DFT results

1. Ca₃Ag₃As₂P in P6̄2c, No. 190: DFT-PBE (remark: doubtful: it includes the strain energy of another functional's geometry) mixing energy relative to CaAgP and CaAgAs in the P6̄2m structure 0.853 meV per atom